PBEsol gives the IrTaO4(100) surface [C2/m, no. 12] (11.9 Å thick film) an ionization potential of 6.27 eV.
HSE12s gives the Li4NaNBr2(11-20) surface [R-3m, no. 166] (5.7 Å thick film) an ionization potential of 3.99 eV.
HISS gives a film with its surfaces parallel to the (110) planes of MgCaSrP2 (thickness ≈ 8 Å, indices referred to the ordered cell, Cd substituted for the outermost Ca) an ionization potential of 4.37 eV.
PBEsol gives the AlInAsSb(110) surface [Pmn21, no. 31] (3.7 Å thick film) an ionization potential of 5.21 eV.
SG4 gives the (100) surface of Si4CGe3 [I-42m] (13.1 Å film) an ionization potential of 4.70 eV.
WC predicts that a (111) film of Sr2Rh (about 8 Å thick, with Na for the outermost Sr) has an ionization potential of 3.16 eV.
r2SCAN+D3(BJ) predicts that an ultrathin sheet of Hf2SSe3 [Pmn21, no. 31] (1-layer slab) has an ionization potential of 5.98 eV.
HSEsol+SOC gives the (010) surface of Ag2GeTe3 [Cc] (13.3 Å film) an ionization potential of 5.29 eV.